DFT (r2SCAN) predicts that Bi5Lu3O12 in #217 has a density of 9.09 g/cm³, an energy above competing phases of 6 meV/atom and a cohesive energy of 5.17 eV/atom.
r2SCAN+rVV10 predicts that CuAlS2 in P-4m2 has a bulk modulus of 93 GPa. Experimentally, CuAlS2 (chalcopyrite, I-42d) has a bulk modulus of 99 GPa.